First-principles data

r2SCAN, from the optical spectrum gives rhombohedral SrCu$_2$Ga (R$\bar{3}$m, no. 166) (wavelength: 497, thickness: 10) an intraband plasma frequency of 5.87 eV.

r2SCAN, from the optical spectrum predicts that cubic ScCu$_4$Sn (F$\bar{4}$3m, no. 216) has an intraband plasma frequency of 4.02 eV.

r2SCAN+D3, from the optical spectrum predicts that BaN2 (C2/c) has an intraband plasma frequency of 4.73 eV.

r2SCAN, from the optical spectrum predicts that hexagonal SrCuSi (P6$_3$/mmc, no. 194) has an intraband plasma frequency of 4.83 eV.

PBEsol, from the optical spectrum gives trigonal Sc$_2$TiN$_3$ (P$\bar{3}$m1, no. 164) (wavelength: 633, thickness: 10) an intraband plasma frequency of 4.51 eV.

r2SCAN+rVV10, from the optical spectrum predicts that tetragonal CaPt$_3$P (P4/nmm, no. 129) has an intraband plasma frequency of 3.70 eV.

r2SCAN, from the optical spectrum predicts that orthorhombic Mg$_3$Pt$_3$Ge$_2$Sb (Imm2, no. 44) has an intraband plasma frequency of 5.60 eV.

r2SCAN+rVV10, from the optical spectrum gives Y3SeI2 (R-3m) an intraband plasma frequency of 3.72 eV.

r2SCAN+rVV10, from the optical spectrum predicts that tetragonal Na$_3$TlSe (I4/mmm, no. 139) has an intraband plasma frequency of 4.21 eV.

r2SCAN, from the optical spectrum predicts that hexagonal SrAu$_5$ (P6/mmm, no. 191) has an intraband plasma frequency of 6.25 eV.

r2SCAN, from the optical spectrum gives orthorhombic LiCu$_2$O$_3$ (Pmmn, no. 59) an intraband plasma frequency of 3.63 eV.

r2SCAN, from the optical spectrum predicts that orthorhombic Ca$_2$In (Pnma, no. 62) has an intraband plasma frequency of 1.99 eV.

r2SCAN+rVV10, from the optical spectrum gives trigonal Cs$_2$BH$_4$ (P3m1, no. 156) an intraband plasma frequency of 1.89 eV.

r2SCAN, from the optical spectrum gives Pt3Al (Pm-3m) an intraband plasma frequency of 4.75 eV.

r2SCAN, from the optical spectrum predicts that monoclinic TlBa$_2$TeO$_6$ (C2/m, no. 12) has an intraband plasma frequency of 2.84 eV.

PBE, from the optical spectrum predicts that trigonal Ba$_2$IrC$_2$ (P$\bar{3}$m1, no. 164) (wavelength: 633, thickness: 10) has an intraband plasma frequency of 3.40 eV.

r2SCAN+rVV10, from the optical spectrum gives orthorhombic SrAu$_2$ (Imma, no. 74) an intraband plasma frequency of 4.73 eV.

r2SCAN+rVV10, from the optical spectrum gives orthorhombic Cu$_4$Te$_4$I (Immm, no. 71) an intraband plasma frequency of 5.40 eV.

PBEsol, from the optical spectrum predicts that NaSrTl2 (Fm-3m) (wavelength: 800, thickness: 10) has an intraband plasma frequency of 5.80 eV.

r2SCAN, from the optical spectrum predicts that orthorhombic SeI$_2$Br (Imm2, no. 44) (wavelength: 633, thickness: 10) has an intraband plasma frequency of 2.74 eV.

PBEsol, from the optical spectrum predicts that tetragonal CaMgCd (P4/nmm, no. 129) (wavelength: 1000, thickness: 10) has an intraband plasma frequency of 5.38 eV.

r2SCAN+rVV10, from the optical spectrum gives tetragonal Ca$_3$SbF$_4$ (P4/mmm, no. 123) an intraband plasma frequency of 4.06 eV.

r2SCAN, from the optical spectrum predicts that orthorhombic MgAuIn (Pnma, no. 62) has an intraband plasma frequency of 5.76 eV.

r2SCAN, from the optical spectrum predicts that Mo3Ir4Sn8 (P-3m1) has an intraband plasma frequency of 3.49 eV.

r2SCAN+rVV10, from the optical spectrum predicts that tetragonal BaRh$_2$P$_2$ (I4/mmm, no. 139) (wavelength: 633, thickness: 10) has an intraband plasma frequency of 4.26 eV.

r2SCAN, from the optical spectrum predicts that orthorhombic LiCuAl$_2$ (Cmmm, no. 65) has an intraband plasma frequency of 4.17 eV.

r2SCAN, from the optical spectrum predicts that Zr$_2$SnC MAX phase has an intraband plasma frequency of 4.89 eV.

PBE, from the optical spectrum predicts that trigonal Y$_2$AgI$_2$ (P$\bar{3}$m1, no. 164) (wavelength: 1550, thickness: 10) has an intraband plasma frequency of 2.19 eV.

r2SCAN, from the optical spectrum predicts that orthorhombic SrMgAu (Pnma, no. 62) has an intraband plasma frequency of 3.88 eV.

r2SCAN, from the optical spectrum predicts that orthorhombic LuPtSi (Pnma, no. 62) has an intraband plasma frequency of 4.28 eV.

r2SCAN, from the optical spectrum predicts that rhombohedral MoSe$_2$S$_2$ (R$\bar{3}$, no. 148) has an intraband plasma frequency of 2.19 eV.

PBEsol, from the optical spectrum predicts that trigonal CaMg$_4$B (P$\bar{3}$m1, no. 164) (wavelength: 633, thickness: 10) has an intraband plasma frequency of 4.98 eV.